Computed values

At the DFT (r2SCAN) level, monoclinic YBiO4 [C2/c, No. 15] (remark: without LO-TO splitting) shows a highest-frequency Γ mode without LO–TO splitting of 641 cm⁻¹.

According to r2SCAN+rVV10, hexagonal La3AgGeTe7 [P63, No. 173] (at 600 K) has a lattice component of thermal conductivity (κl) of 0.62 W m⁻¹ K⁻¹, a lattice thermal conductivity κl in the absence of isotopic disorder of 0.63 W m⁻¹ K⁻¹, a κL at 100 nm grain size of 0.52 W m⁻¹ K⁻¹, a thermal diffusivity due to phonons of 0.48 mm²/s, a ρc_v of 1.30 MJ/(m³ K) and a heat-capacity-weighted anharmonic phonon linewidth as a percentage of frequency of 5.4.

At the r2SCAN+SOC level, orthorhombic Li7Ge2 [Cmmm, No. 65] (remark: The undoped crystal's own electrons and holes change the coefficient by 10 μV/K or more up to 10²¹ per cm³ at 300 K, up to 10²¹ at 600 K and up to 10²¹ at 900 K, and the second set's often at heavier doping and lower temperature too. Those values, of which some even have their sign reversed, hang on the overlap, and on giving electrons and holes the same relaxation time. r2SCAN can close a real gap. HSE06 gives these bands no gap) shows a number density of carriers of each sign without doping at 300 K of 1.5e+21 cm⁻³, a number density of carriers of each sign without doping at 600 K of 1.5e+21 cm⁻³ and a number density of carriers of each sign without doping at 900 K of 1.5e+21 cm⁻³.

According to r2SCAN+rVV10, triclinic CsSnSe2S [P-1, No. 2] (at 300 K) has a median group velocity of heat-carrying phonons along the direction of highest thermal conductivity of 1.3 km/s and a median lifetime of phonons carrying heat along the best-conducting direction of 9.3 ps.

According to r2SCAN+rVV10 and r2SCAN, Ba2SrS3 [P-3m1] has an electron Fröhlich coupling constant of 2.00, a polaron binding energy for electrons of 68 meV, an electron polaron effective mass of 0.67 m_e, a valence-band Fröhlich constant of 2.78, a polaronic binding energy of a hole of 96 meV and a m_pol (holes) of 1.5 m_e.

At the r2SCAN+rVV10 level, monoclinic Tl2CeSb2S6 [C2/m, No. 12] (remark: has imaginary modes; without LO-TO splitting) shows a highest-frequency Γ mode without LO–TO splitting of 275 cm⁻¹.

According to hybrid DFT (HSE06), mobile holes (h⁺) in rhombohedral NaDySe2 [R-3m, No. 166] has a maximum S²σ/τ at 300 K for abs(S) ≥ 100 μV/K of 13 ×10¹⁰ W/(m K² s).

At the DFT (r2SCAN) level, Ruddlesden–Popper Sr4Ru3O10 [Cmce, No. 64] (remark: In frozen waves, with the same functional and other k-points, the mode nearest to the one at 446 cm⁻¹ lies at 422, so that frequency is doubtful) shows a percent expansion of the a axis for 1% volume expansion of 0.33, a per cent change in b-axis length for a unit-cell volume change of 1 per cent of 0.33 and a Δc/c (%) per 1% ΔV/V of 0.33.